Calculations on a neutral phosphorus-site vacancy in hexagonal Ba3Sb2P (space group P-62m) (36-site supercell) with LDA (remark: doubtful: the moment doesn't fit the electron count, so bands are partly filled on this k-mesh) yield a net spin magnetization integrated over the cell of 0.718 μ_B and a maximum spin magnetic moment on a single atom of 0.015 μ_B.

With PBEsol, we obtain for a titanium dopant on a lutetium site in monoclinic LuO2 (space group C2/m) (1/8 substitution) a net spin magnetization integrated over the cell of 1 μ_B and a maximum spin magnetic moment on a single atom of 0.218 μ_B.

With HISS, we obtain for a (010) surface slab of CdGeN2 (~14 Å thick, indexed on the ordered crystal's axes, outermost Cd replaced by Mg) an IP of 6.73 eV.

With PBEsol, we obtain for a neutral I vacancy (site 2 of 2) in LaBrI2 (space group P21/m) (32-atom cell, from the pure elements) an energy of formation of 3.02 eV.